crystal; symmetry; case; functional; remark; result; lab value
strontium iron niobate(010) surface; P2₁/c, monoclinic; 11.1 Å film; HISS; not the ground state; calculated energy gap 3.70 eV; bulk Sr2FeNbO6 (cubic double perovskite, Fm-3m): band gap = 2.06 eV
Rh₂ZnSn₄(10-11) surface; R-3m, rhombohedral; 3.7 Å film; HSE12s; -; work function Φ 4.35 eV; -
Pt₃Cu; Cmmm, orthorhombic; neutral Pt antisite on the Cu site, 32-atom cell; PBEsol; -; DOS near EF (about ±0.4 eV) 1.007 states/eV per atom; -
Zn₃Al; P4/mmm, tetragonal; substitutional Ag on the Zn site (next to 4 Al and 8 Zn), 1 in 24; r2SCAN; -; DOS near EF (about ±0.4 eV) 0.277 states/eV per atom; -
Sr₂YS₃(10-10) surface; P-3m1, trigonal; 10.5 Å film; r2SCAN+D3(BJ); -; calculated energy gap 0.00 eV; -
Sc₄PtNi₃(11-20) surface; R-3m, rhombohedral; 8.9 Å film; MACE-MPA-0 (machine-learned potential); -; γ_surf 1.10 J m-2; -
RuCo₅Cu₂; P-6m2, hexagonal; -; HSE06; doubtful: it includes the strain energy of another functional's geometry; ΔHf 0.15 eV/atom; -
ordered GaP₀.₁₂₅As₀.₈₇₅; Cmm2, orthorhombic; neutral missing Ga atom (site 3 of 4), 32-atom cell, from the pure elements; PBEsol; -; E_form 3.48 eV; -
TiTa₅W₆; C2/m, monoclinic; neutral O in an interstitial position, 24-atom cell, from the pure elements; PBEsol; -; E_form -2.60 eV; -
gamma2-Mn5Al8; R3m; Nb substituting for Mn (next to 7 Al and 5 Mn), 1 in 10; MACE-MPA-0 (machine-learned potential); -; energy of substitution 0.37 eV; -
ZrTeS₄; P2/m, monoclinic; -; r2SCAN+rVV10; -; directionally averaged hole effective mass (harmonic mean) 0.214 m_e; -
U3O8; P-31m; -; vdW-DF-cx+U+SOC; doubtful; DOS near EF (about ±0.4 eV) 0.307 states/eV per atom; -
Sr₅Cu₂O₈; I4/mmm, tetragonal; neutral missing Sr atom (site 2 of 2), 45-atom cell; r2SCAN; -; "calculated largest gap near EF 0.683 eV; calculated electronic gap between occupied and empty levels 0.000 eV"; -
Li₂RaSnSe₄; I-42m, tetragonal; -; r2SCAN; -; electron band mass 0.49 m_e; -
CoPdP; P4/nmm, tetragonal; substitutional Ni on the Co site, 1 in 8; r2SCAN; -; "cell length a 3.592 Å; lattice constant c 5.795 Å; mean dopant–neighbour distance over the 4 closest atoms 2.240 Å; volume change per atom 0.346 %"; -
Sr3ScCrO6; R-3c; Ba substituting for Sr, 8.33% Ba; PBEsol; not the ground state; "total magnetization of the cell 12 μ_B; largest atomic spin magnetic moment 2.366 μ_B"; -
Y₆Ni₆AlGa₂; Immm, orthorhombic; -; r2SCAN; -; volume per atom 18.5 Å3/atom; -
cadmium difluoride(110) surface; P4₂/mnm, tetragonal; 7.2 Å film; PBEsol; -; electron affinity χ 5.53 eV; CdF2 (fluorite, Fm-3m): electron affinity = 4 eV (single crystal, photoemission yield)
ordered Hf₀.₂Zr₀.₈Se₁.₄Te₀.₆; P3m1, trigonal; -; rVV10; -; ΔHf -1.16 eV/atom; -
Pt₃SSe₂Te₃; Cm, monoclinic; -; r2SCAN+rVV10; -; DOS near EF (about ±0.2 eV) 0.257 states/eV per atom; -
ordered Hg₀.₂₅Zn₀.₅Cd₀.₂₅S; Pm, monoclinic; -; HSE06; doubtful: it includes the strain energy of another functional's geometry; mixing energy relative to HgZn₃S₄ and HgCd₃S₄ in the Amm2 structure 15.94 meV/atom; -
LiMgCl₂Br(100) surface; P2₁/m, monoclinic; 12.5 Å film; r2SCAN; -; VBM depth below vacuum 7.60 eV; -
scandium orthoaluminate(010) surface; P2₁/m, monoclinic; 8.1 Å film; PBEsol; -; VBM depth below vacuum 5.46 eV; -
plumbic oxide(100) surface; I4/m, tetragonal; 11.2 Å film; PBEsol; -; electron affinity χ 7.13 eV; -
Ti₂NbSi₆; C222, orthorhombic; substitutional As on the Si site (14-fold site), 1 in 24; r2SCAN; -; "cell length a 4.752 Å; lattice parameter b 8.204 Å; lattice constant c 6.573 Å; mean dopant–neighbour distance over the 14 closest atoms 2.858 Å; volume change per atom 0.387 %"; -
Ba2AuO2Cl; R-3m; neutral O vacancy, 42-atom cell; B1WC; -; "calculated largest gap near EF 2.767 eV; calculated electronic gap between occupied and empty levels 2.767 eV"; -
ordered Ba₀.₅Ca₀.₅As(11-20) surface; P-6m2, hexagonal; 11.8 Å film; HSE06; -; VBM depth below vacuum 3.03 eV; -
HfTaS₂Se₂; Cm, monoclinic; 2D sheet, 2 layers; r2SCAN+rVV10; -; DOS near EF (about ±0.2 eV) 0.370 states/eV per atom; -
Sc₃Pd₂Ge₄; C2/m, monoclinic; neutral H in an interstitial position, 27-atom cell; r2SCAN; -; maximum displacement of a host atom from its unrelaxed position 0.360 Å; -
Ba₄SbTe₂Cl; I4/mmm, tetragonal; -; LDA; -; directionally averaged hole effective mass (harmonic mean) 0.331 m_e; -
ScCuSnS₃; P2₁/m, monoclinic; substitutional Pb on the Cu site, 1 in 6; PBEsol; doubtful: a label or description may not fit the structure that was computed; energy of substitution 2.05 eV; -
Sc6MnAs2; -; (10-10) film, about 12 Å thick (on the ordered crystal's own axes); HSE06; -; calculated energy gap 0.00 eV; -